First-principles data

[HSE06] H_O (one H in an O vacancy) in amorphous In2O3, modelled in 150-atom cells, average over sites (remark: a learned potential made the glass; not checked against measurements): energy of reaction per H for incorporation of H from H2 gas into the vacancy, q = 0 before and +1 after filling, EF at CBM (negative = exothermic) = -0.86 eV, energy of reaction per H for incorporation of H from H2 gas into the vacancy, q = +2 before and +1 after filling, EF at CBM (negative = exothermic) = 0.51 eV